Simulation summary

Crystal	Case	Method	Remark	Formation energy at the electrode's Fermi level (against H2 molecules) [eV]
H interstitial in a monoclinic HfO2(010) stack sandwiched between TiN(001) electrodes, with 7.5 more O atoms per nm²	8.4 Å from the electrode's outer plane at interface 1, in the monoclinic HfO2, 9.4×10¹³ per cm²	HSE	one site in one model; only one void was searched; not checked against measurements	0.96